| Compound | System | Theory | Remark | Mean optical permittivity |
|---|---|---|---|---|
| polar o-phase ZrO2 with Ge replacing 6.25% of the cations plane by plane, in adjacent cation planes normal to its b axis | Zr30Ge2O64 cell at its equilibrium lattice parameters | r2SCAN | not checked against measurements; the polar phase is strongly distorted; the cell is held, and may deform if free | 4.96 |
| tetragonal polymorph of ZrO2 (P42/nmc) with 6.25% of its cation sites taken by In and 6.25% by Ta | cell and ions relaxed to zero stress, single Zr28In2Ta2O64 SQS cell | PBEsol | not checked against measurements | 5.57 |
| charge-compensated Tb-doped tetragonal ZrO2 (P42/nmc) with Tb on 6.25% of cation sites and vacancies on 1.56% of O sites | cell and ions relaxed to zero stress, single Zr30Tb2O63 SQS cell | PBEsol | not checked against measurements | 5.52 |
| charge-compensated Al-doped tetragonal HfO2 (P42/nmc) with Al on 6.25% of cation sites and vacancies on 1.56% of O sites | -3% biaxial strain relative to the polar phase's (111) plane, lowest-energy orientation for this phase, one Hf30Al2O63 SQS cell | PBEsol | not checked against measurements; the tetragonal cell is distorted, and is tetragonal only on average | 4.91 |
| Y,Ti-codoped m-Hf0.5Zr0.5O2 (P21/c), 12.5% Y and 6.25% Ti per cation site, compensating V_O on 3.12% of O sites | cell and ions relaxed to zero stress, single Hf13Zr13Y4Ti2O62 SQS cell | PBEsol | not checked against measurements | 5.04 |
| vacancy-compensated Cd-doped Pca2₁ ZrO2, Cd on 6.25% of cation sites and vacancies on 3.12% of O sites | cell and ions relaxed to zero stress, single Zr30Cd2O62 SQS cell | LDA | not checked against measurements | 5.44 |
| Ti-doped t-HfO2 (P42/nmc, 6.25% Ti on cation sites) | -2% biaxial strain relative to the polar phase's (111) plane, lowest-energy orientation for this phase, one Hf30Ti2O64 SQS cell | r2SCAN | not checked against measurements; the tetragonal cell is distorted, and is tetragonal only on average | 4.69 |
| monoclinic (P21/c) ZrO2 with Ce on 12.5% of the cation sites | stress-free, one quasi-random Zr28Ce4O64 cell | r2SCAN+rVV10 | not checked against measurements | 5.08 |
| polar orthorhombic (Pca21) Hf0.5Zr0.5O2 with N on 6.25% of the anion sites and compensating vacancies on 3.12% of the O sites | stress-free, one quasi-random Hf16Zr16O58N4 cell | LDA | not checked against measurements; the polar phase is strongly distorted | 5.55 |
| Ce-doped t-Hf0.5Zr0.5O2 (P42/nmc, 12.5% Ce on cation sites) | +2% biaxial strain relative to the polar phase's (111) plane, lowest-energy orientation for this phase, one Hf14Zr14Ce4O64 SQS cell | PBEsol | not checked against measurements; the tetragonal cell is distorted, and is tetragonal only on average | 5.67 |
| Si-doped t-Hf0.5Zr0.5O2 (P42/nmc, 12.5% Si on cation sites) | cell and ions relaxed to zero stress, single Hf14Zr14Si4O64 SQS cell | r2SCAN | not checked against measurements; the tetragonal cell is distorted, and is tetragonal only on average; the cell is held, and may deform if free | 4.65 |
| tetragonal P42/nmc ZrO2 with N occupying 3.12% of anion sites and compensating V_O on 1.56% of O sites | in-plane lattice fixed to that of the (111)-oriented polar phase under +2% biaxial strain, own lowest-energy orientation, Zr32O61N2 supercell | LDA | not checked against measurements; the tetragonal cell is distorted, and is tetragonal only on average | 5.62 |
| Si-doped t-Hf0.5Zr0.5O2 (P42/nmc, 9.38% Si on cation sites) | cell and ions relaxed to zero stress, single Zr15Hf14Si3O64 SQS cell | r2SCAN+rVV10 | not checked against measurements; the tetragonal cell is distorted, and is tetragonal only on average; the cell is held, and may deform if free | 4.75 |
| monoclinic (P21/c) HfO2 with Al on 12.5% of the cation sites and Nb on 12.5% of the cation sites | stress-free, one quasi-random Hf24Al4Nb4O64 cell | PBEsol | not checked against measurements | 5.08 |
| tetragonal (P42/nmc) HfO2 supercell with 12.5 Al atoms per 100 cation sites and 3.12 compensating vacancies per 100 O sites, with the dopants filling consecutive cation planes stacked along [001] of the polar phase | Hf28Al4O62 cell at its equilibrium lattice parameters | LDA | not checked against measurements; the tetragonal cell is distorted, and is tetragonal only on average | 4.86 |
| lanthanum–aluminum co-doped tetragonal ZrO2 (P42/nmc), on 3.12% and 3.12% of cation sites respectively, with 1.56% of O sites vacant as compensation | cell and ions relaxed to zero stress, single Zr30LaAlO63 SQS cell | PBEsol | not checked against measurements | 5.48 |